## tetragonal AuTi in #123
DFT-r2SCAN results
lattice parameter a: 2.864 Å
lattice parameter c: 4.054 Å
density ρ: 12.23 g cm⁻³
⟨d$_{NN}$⟩: 2.864 Å